When an O atom (bonded to 2 In and 1 Ga; 2.94 Å from the defect) at an O vacancy holding one H (charge -1; as H on metal; the missing O was bonded to 3 In and 1 Zn; nearest metals In at 2.0 Å, Zn at 2.4 Å, In at 2.4 Å, In at 2.5 Å and Zn at 2.9 Å) in In-Ga-Zn oxide (amorphous, 2:1:3 metal atomic ratio) is calculated with DFT-r2SCAN (remark: not checked against measurements; a learned potential made the glass; metals trap two of the electrons, and in HSE06 such forms are almost never as stable as charge +1; includes a lasting rearrangement of the glass; without the cell's charged background, about 0.2 eV higher per unit of positive charge; with the core hole its sign may differ), the O 1s binding energy shift in the initial-state approximation, relative to the O mean in the pristine film is -0.21 eV and the initial-state ΔBE(O 1s) vs. the same atom without the defect is -0.27 eV.
When the Lu<sub>Hf</sub>–F<sub>O</sub> complex in monoclinic hafnium oxide (space group P2<sub>1</sub>/c) (charge +1, spin 1/2, on the O site with 3 Hf at a mean 2.08 Å, about C1 symmetry, nucleus: O with 3 Hf at 2.04 to 2.16 Å, 2.83 Å from the atom with the most spin) is calculated with PBEsol on HSE06 geometries, the isotropic ¹⁷O HFCC is -3.60 MHz, the axial component of the ¹⁷O hyperfine tensor, (A∥ − A<sub>iso</sub>)/2 is -8.79 MHz, the ¹⁷O nuclear quadrupole coupling e²Qq/h is -0.92 MHz and the net spin within the atom's Voronoi cell is 0.056 electrons.
We ran transition-state theory on r2SCAN+rVV10 on the reaction Ge-O + NH3 → Ge-NH2 + H-O of one molecule with one Ge-O bond in amorphous GeO2 (at one 1.77 Å bond picked for a low transition state, with the attacked Ge bonded to 4 O, and the leaving O to 2 Ge at an angle of 114° to the bond) (remark: not checked against measurements; a learned potential made the glass; no tunnelling or back reaction) and found that its log₁₀(k<sub>0</sub>/s⁻¹) at 900 °C, with the zero-point term absorbed into the prefactor k<sub>0</sub> is 13.2.
We ran r2SCAN-D4/SMD//B3LYP-D4 on the HF<sub>2</sub>⁻/NH<sub>4</sub>⁺ etching of the Si-H bond of the SiH<sub>2</sub>(GeH<sub>3</sub>)-H cluster (model for SiGe) in water (3 extra explicit H2O, [preassociated etchant] = 1 M, associative mechanism) (remark: this method missed its lab check) and found that its Δ‡G at 25 °C (greatest increase from the reactants or any preceding local minimum) is 70.0 kJ mol⁻¹ and its per-bond log10 TST rate (rate in s⁻¹) for 1 M preassociated etchant at T = 25 °C is 0.5.
We ran DFT-PBEsol on Pca2₁ ZrO<sub>2</sub> with 12.5% Ti on the cation sites (ε = 0% (biaxial), (001) film, Zr<sub>28</sub>Ti<sub>4</sub>O<sub>64</sub> SQS supercell, uniform P reversal, spacer and polar layers trading places) (remark: the same calculation in r2SCAN+rVV10 missed its lab check; real films switch at far lower fields) and found that its ideal coercive field from the steepest point of the switching energy profile, forward is 7.9 MV/cm and its intrinsic switching field from the maximum slope of the energy path, backward is 6.9 MV/cm.
When the NH<sub>3</sub>-assisted Si-N hydrolysis step in aqueous etching of SiCN (modeled by the Si(CH<sub>3</sub>)<sub>2</sub>(NH<sub>2</sub>)-NHSiH<sub>3</sub> cluster) (3 extra explicit H2O, [etchant] = 1 M, associative pathway) is calculated with ωB97M-V/C-PCM//B3LYP-D4 (remark: this method missed its lab check; ωB97M-V's Si-N barriers are far below those from measured etch rates), the Δ‡G at 25 °C (greatest increase from the reactants or any preceding local minimum) is 102.4 kJ mol⁻¹ and the common logarithm of the transition-state theory (TST) rate per bond per second in 1 molar etchant at 25 °C is -5.1.
We ran HSE06 band edges on the r2SCAN+rVV10 line-up on a polar Pca2_1 Hf<sub>0.5</sub>Zr<sub>0.5</sub>O<sub>2</sub>(001) slab between two TiN(110) electrodes held at the same potential (NaCl-type TiN strained onto a cation-ordered film of 8 cation planes, sharp-interface monodomain model, polarization relative to the cubic CaF₂-type structure) (remark: this method missed its lab check) and found that its E<sub>C</sub> − E<sub>F</sub> at the interface that the polarisation points towards is 1.00 eV.
When O on N's site (4.2 Å into the electrode from the electrode's outer plane; nearest its centre are O at 0.0 Å, Ti at 2.2 Å and Ti at 2.2 Å) in a stack of amorphous HfO<sub>2</sub> capacitor with TiN(001) electrodes is calculated with PBEsol on r2SCAN geometries (remark: atoms' shifts narrowly missed their lab check; one small model of the interface; the stack has a lower, rebuilt form), the mean initial-state Ti 2p core-electron binding energy shift (ΔCEBE) induced by the defect on 6 atoms lying 2.2 Å from its centre is 0.03 eV, the N 1s ΔBE due to the defect (initial state, single atom, r = 2.9 Å from the defect centre) is 0.03 eV and the mean initial-state N 1s core-electron binding energy shift (ΔCEBE) induced by the defect on 9 atoms lying 3.0 Å from its centre is 0.04 eV.
We ran PBEsol on HSE06 geometries on the Ti<sub>Al</sub>–Sc<sub>Al</sub> complex in 2H-aluminum nitride (charge 0, spin 1/2, about Cs symmetry, nucleus: N with 2 Al at 1.85 Å, 1 Sc at 2.03 Å and 1 Ti at 2.03 Å, 2.03 Å from the atom with the most spin) and found that its ¹⁴N isotropic hyperfine coupling constant is -3.56 MHz, its nitrogen-14 anisotropic hyperfine parameter (A∥ − a)/2 is 1.59 MHz, its C<sub>Q</sub>(¹⁴N) is -1.05 MHz and its net spin within the atom's Voronoi cell is 0.044 electrons.
When the reaction La* + Cl* + iPrOH(g) → La(OiPr)* + HCl(g) at a top La atom (originally bonded to 8 Cl) on LaCl3(10-10) (1.96 nm² cell) is calculated with r2SCAN+rVV10 (remark: not checked against measurements), the energy change on ligand uptake is 0.36 eV.
When a C atom (bonded to 2 H, N and C; C-N 1.47 Å, C-C 1.52 Å) of intact adsorbed Hf(NEtMe)4 on Ru(0001), with a quarter layer of O in hcp hollows (2×2) (coverage 0.57 per nm²) is calculated with r2SCAN+rVV10, the min. C-H bond distance is 1.09 Å, the largest bond length d(C–H) is 1.14 Å and the vertical distance above the highest heavy atom of the adsorbate-free surface is 1.4 Å.
We ran PBEsol ΔSCF on HSE06 geometries on an O atom (bonded to 4 Hf at 2.13 to 2.37 Å; 2.1 Å from the defect's centre; 5.2 Å into the monoclinic HfO2 from the interface) at an O vacancy (charge +2; 5.9 Å into the monoclinic HfO2 from the interface) in a stack of monoclinic HfO2(001) on amorphous SiO2 (remark: atoms' shifts narrowly missed their lab check; one small model of the interface) and found that its O 1s core-level shift relative to the same atom in the defect-free structure is 0.72 eV, its O 1s initial-state shift referenced to the same atom without the defect is 0.84 eV and its O 1s chemical shift due to final-state effects, relative to the same atom in the defect-free system is -0.12 eV.